Computed values

transition-state theory on rev-vdW-DF2//r²SCAN+rVV10 (no better than guessing on published processes) gives the initial uptake of MoOF4 after the inhibitor butanethiol (100 Pa; a layer with a one-molecule gap in each cell wherever it stays) on bare TiN(100) versus amorphous SiO2 with 4.1 OH per nm² (precursor at 10 Pa) (remark: this method missed its lab check on sticking probabilities; first steps on ideal surfaces, not a film's selectivity; one patch of a glass that a learned potential made; the limits are for a further step that takes 1 s or no time; the slab has a lower form; this approach missed its lab check on selectivity; uptake on TiN(100) is rough) a lower limit of log10 of the uptake rate on TiN(100) over that on SiO2 (250 °C) of -2.7, a lower limit of log10 of the uptake rate on TiN(100) over that on SiO2 (400 °C) of -5.1, a lower limit of log10 of the uptake rate on TiN(100) over that on SiO2 (550 °C) of -6.6, a upper limit of log10 of the uptake rate on TiN(100) over that on SiO2 (250 °C) of 0.2, a upper limit of log10 of the uptake rate on TiN(100) over that on SiO2 (400 °C) of 0.4 and a upper limit of log10 of the uptake rate on TiN(100) over that on SiO2 (550 °C) of 0.5.